Simulation summary

HSE06 run on C14H8N6S2 [P-1] finished: calculated band gap = 3.5 eV